DFT results

| formula | symmetry | method | static dielectric constant | measured |
|---|---|---|---|---|
| monoclinic BaMg₃TiN₄ | Cm, no. 8 | r2SCANh | 15.6 | - |
| pyrochlore scandium pyrogermanate | - | r2SCAN0 | 25.0 | - |
| CsSrSiO3(OH) | P21 | r2SCANh | 7.5 | - |
| monoclinic Gd₂W₄O₁₅ | P2₁/c, no. 14 | r2SCAN+U, with HSE06's ε∞ | 8.2 | - |
| ZnBeO2 | I-42d | HSEsol | 8.0 | - |
| tetragonal GaAlSb₂ | P4̄m2, no. 115 | HSEsol | 12.9 | - |
| orthorhombic barium yttrium oxide | Pnma, no. 62 | r2SCAN0 | 16.4 | - |
| orthorhombic BaAu₂GeSe₄ | I222, no. 23 | r2SCAN+rVV10 | 13.0 | - |
| chalcopyrite CaGeN₂ | - | r2SCANh | 14.4 | - |
| CdZn2S3 | Cmc21 | r2SCANh | 8.5 | - |
| triclinic lithium diphosphate | P1̄, no. 2 | HSE06 hybrid DFT | 5.3 | - |
| cubic aluminum antimonide | - | r2SCAN meta-GGA | 11.5 | static permittivity = 11 (zincblende) |
| Ag2SiTe2Se | Cmc21 | r2SCAN+rVV10 | 12.2 | - |
| LN-type zinc metastannate | - | r2SCANh | 15.1 | - |
| tetragonal Ba₂AsCl | I4₁/amd, no. 141 | HSEsol | 15.3 | - |
| rhombohedral ScInSe₂ | R3̄m, no. 166 | r2SCAN+rVV10 | 41.1 | - |